r²SCAN predicts that grain boundary diffusion of Pd along the Σ5 (310)[001] symmetric tilt grain boundary in fcc Au (remark: this method missed its lab check) has a migration barrier of the pair of substitutional Pd and a vacancy on Au sites (along [001]) of 0.75 eV and a migration barrier of the pair of substitutional Pd and a vacancy on Au sites (along [1-30]) of 0.78 eV.

r²SCAN+rVV10 gives the reaction GeH4(g) + Cl* → H* + GeH3Cl(g) (exchange with a surface group; the two bonds swap partners) at a surface Ge atom on chlorine-covered germanium (110) surface (1.36 nm² supercell) (remark: includes the strain of a crowded layer) a H-Ge distance at the transition state (a bond that the reaction forms) of 1.68 Å, a Ge-Cl distance at the transition state (a bond that the reaction forms) of 2.51 Å, a H-Ge distance at the transition state (a bond that the reaction breaks) of 1.91 Å, a Ge-Cl distance at the transition state (a bond that the reaction breaks) of 2.40 Å and a lower bound on the transition state's imaginary frequency of 327 cm-1.

LAK on r²SCAN geometries gives an In atom (bonded to 6 O; 3.98 Å from the defect) at an O vacancy (charge 0; the missing O was bonded to 3 In and 1 Ga; nearest metals Ga at 1.5 Å, In at 1.8 Å, In at 2.4 Å, In at 3.3 Å and Ga at 3.3 Å) in amorphous oxide of In and Ga in the atomic ratio 3:1 (remark: such values missed their lab check, which had only other elements; a learned potential made the glass) a quadrupole coupling C_Q of ¹¹⁵In of -127 MHz.

RPBE ΔSCF on r²SCAN+rVV10 geometries predicts that a surface Ru atom (bonded to O and 9 Ru, and to W of the adsorbate; 1.2 Å below the adsorbate-free surface's top heavy atom) beside reacted WOCl4 (split into Cl3OW (on O and Ru) and Cl (on Ru)) on Ru(0001)-p(2×2)-O (θ = 1/4, hcp sites) (surface concentration Γ = 0.99 nm⁻²) (remark: its lab check passed, but had no case like this; other products may be lower) has a core-level Ru 3d5/2 binding energy (from the Fermi level, calibrated to one measured line) of 280.09 eV and a core-level Ru 3d5/2 binding-energy shift (relative to the substrate's own line) of 0.09 eV.

harmonic transition-state theory on RPBE//rev-vdW-DF2 predicts that the reaction Sc(Cp)* + H* → Sc* + CpH* on Sc/Si-terminated ScSi(010) (axes c < a < b) (remark: the program warned about an electronic state; the saddle is only one stage's, and another may be higher; DFT didn't follow the whole path) has a log10 of the forward rate constant in s⁻¹ (200 °C, per site at unit coverages) of -12.0, a log10 of the forward rate constant in s⁻¹ (300 °C, per site at unit coverages) of -7.7, a log10 of the forward rate constant in s⁻¹ (400 °C, per site at unit coverages) of -4.6 and a log10 of the backward rate constant in s⁻¹ (300 °C, per site at unit coverages) of 10.4.

r²SCAN predicts that F interstitial in amorphous In-Zn-O (In:Zn = 1:2) (q = -1, fluoride, d(F–Zn) = 1.88 Å, 2.26 Å, 2.30 Å) (remark: a learned potential made the glass) has a highest harmonic wavenumber of the defect's atoms, with the host held of 432 cm-1 and a Bader charge of that F of -0.80 e.

r²SCAN+rVV10//rev-vdW-DF2 gives the reaction Ti(N(CH3)2)2Cl2* + Al(N(CH3)2)2* → Al(N(CH3)2)2Cl* + Ti(N(CH3)2)2Cl* on Al-terminated γ-TiAl(110) (remark: this method puts whole depositions too far uphill; the slab's lower magnetic state isn't used) a reaction energy (each species adsorbed separately) of -0.11 eV.

scalar-relativistic MP2 predicts that a two-atom system of uncharged Cd and Lu in free space (lowest electronic state found, classical scattering, repulsive part of the potential, vs. center-of-mass energy) (remark: not checked against measurements) has a momentum-transfer cross section (at 100 eV) of 5.21 Å².

r²SCAN predicts that LiPd₂Sn (Fm3̄m) (remark: not checked against measurements; the lattice has imaginary phonons at 295 K in one or more functionals) has a share of the projected density of states at the Fermi level (Sn p orbitals) of 36 %.

LAK on r²SCAN geometries predicts that an In atom (bonded to 6 O at 2.08 to 2.58 Å) in am-InGaZnO₄ (melt-quench model no. 3, without defects) (remark: such values missed their lab check, which had only other elements; a learned potential made the glass) has a quadrupole coupling C_Q of ¹¹⁵In of 396 MHz.

optB88-vdW//rev-vdW-DF2 gives Hf(NH2)I4 adsorbed on Hf/N-terminated HfN(100) (remark: the same calculation in rev-vdW-DF2 missed its lab check; the program warned about an electronic state) a formation energy (against Hf(s), HI(g), NH3(g) and H2(g)) of -11.36 eV.

TASK predicts that CsCl-type RuSi (remark: not checked against measurements) has a Fermi surface area summed over both spins of 15.4 Å⁻², a mean Fermi velocity of 12.2 ×10⁵ m/s and a density of states at the Fermi level of 0.103 states/(eV atom).

B3LYP-D4/C-PCM with 12 explicit outer waters predicts that aqueous [MoO2F(OH)(H2O)2] (octahedral, singlet) has a mean bond length from Mo to F of 1.939 Å, a mean bond length from Mo to oxo of 1.708 Å, a mean bond length from Mo to hydroxide of 1.893 Å, a mean bond length from Mo to water of 2.325 Å, a number of hydrogen bonds donated to the outer waters of 5 and a number of hydrogen bonds accepted from the outer waters of 4.

optB88-vdW//rev-vdW-DF2 gives the CH₂OH* fragmentation step giving CH₂* + OH* on an Mo(321) slab (remark: not checked against measurements) a reaction energy (each species adsorbed separately) of -1.76 eV.

transition-state theory on r²SCAN+rVV10 (no better than guessing on published processes) gives the initial uptake of Mo(CO)6 after the inhibitor benzenethiol (100 Pa; a full layer wherever it stays) on bare Mo(110) vs. a-SiO₂ (4.1 OH/nm²) (precursor supplied at 10 Pa) (remark: this method missed its lab check on sticking probabilities; first steps on ideal surfaces, not a film's selectivity; one patch of a glass that a learned potential made; the slab has a lower form; this approach missed its lab check on selectivity; uptake on Mo(110) may be too high) a log10 of the uptake rate on Mo(110) over that on SiO2 (150 °C) of 3.7, a log10 of the uptake rate on Mo(110) over that on SiO2 (250 °C) of 2.4 and a log10 of the uptake rate on Mo(110) over that on SiO2 (350 °C) of 1.5.

r²SCAN ΔSCF predicts that an Al atom (bonded to 5 O at 1.94 to 2.08 Å and 1 N at 2.04 Å; 2.3 Å into the amorphous Al2O3 from the electrode's outer plane) in a stack of metal-insulator-metal stack (amorphous Al₂O₃, TiN(001) electrodes) (remark: atoms' shifts narrowly missed their lab check; one small model of the interface; the stack has a lower, rebuilt form; the oxide's binding energies are probably too high) has a core-level Al 2p binding energy (from the Fermi level, calibrated to one measured line) of 76.17 eV.

optB88-vdW//r²SCAN+rVV10 gives Hf(NO3)4 adsorbed on a full inhibitor layer of acetic acid (bound by AcOH + NH2* → C2H3O2* + NH3; 4.3 per nm²) on a-Si₃N₄ with 4.3 NH₂/nm² and 4.3 NH/nm² (surface cell area 1.16 nm²) (remark: not checked against measurements; one patch of a glass that a learned potential made; the slab has a lower form) a molecular adsorption energy (negative if bound) of -1.41 eV.

LAK + Boltzmann transport with a constant relaxation time gives AsLaNiO (P4/nmm) (after r2SCAN structural relaxation) (remark: the same calculation in r2SCAN missed its lab check on Hall coefficients for a constant mean free path; the mean Hall coefficient's sign depends on the scattering that is assumed; so anisotropic that a polycrystal's value can lie far from the mean; numerically unsure, as it hardly conducts in one direction) an ordinary weak-field Hall coefficient at 295 K (negative if electron-like) (field along a) of -3.44 ×10⁻¹⁰ m³/C, an ordinary weak-field Hall coefficient at 295 K (negative if electron-like) (field along c) of -1.21 ×10⁻¹⁰ m³/C and an ordinary weak-field Hall coefficient at 295 K (negative if electron-like) (averaged over directions) of -2.70 ×10⁻¹⁰ m³/C.

r²SCAN+rVV10//rev-vdW-DF2 predicts that Al(CH₃CH(CH₂)CH₃)Cl* → Al(CH₃CH(CH₂)CH₃)* + Cl* on the Al/Co-terminated CoAl(110) surface (remark: the same calculation in rev-vdW-DF2 missed its lab check; the slab's lower magnetic state isn't used) has an activation barrier from the adsorbed reactant of 0.17 eV.

r²SCAN-D4//ωB97X-D3(BJ) gives electron attachment to an isolated AsCl₂(NCO) molecule with dissociation into neutral AsCl₂ and the NCO⁻ anion (remark: not checked against measurements) a thermochemical threshold energy at 0 K of -0.21 eV.

r²SCAN predicts that Ge₂Ir₃La (P6/mmm) (after r2SCAN structural relaxation) has a mean Fermi velocity of 8.66 ×10⁵ m/s.

r²SCAN+rVV10 gives oxygen-deficient Al-doped rutile TiO₂ (2 Ti-site Al and 1 O vacancy in 8 f.u.) (lowest-energy arrangement considered, -2% biaxial epitaxial strain, (100) film, SG P1) (remark: not checked against measurements) a calculated band gap of 2.60 eV.

r²SCAN on HSE06 geometries gives a Nb atom occupying a Hf lattice site (NbHf) in monoclinic HfO₂ (P2₁/c) (charge -1, spin 1, about C1 symmetry, nucleus: Nb with 7 O at 2.11 to 2.28 Å, part of the defect and with the most spin) (remark: transition-metal guests' couplings missed their lab check; the orbital term is left out, and may be large; in a test radical the isotropic part was over 25% off the all-electron value) an axial ⁹³Nb hyperfine coupling b (A∥ = a + 2b) of 23.2 MHz.

RPBE-D3//r²SCAN+rVV10 predicts that chlorotrimethylsilane on the bare AlN(101̄0) surface (intact molecule, surface coverage 1.08 nm^-2) (remark: not checked against measurements; at best metastable, as a reacted form is lower in r2SCAN+rVV10) has an adsorption energy (negative if bound) of -0.98 eV.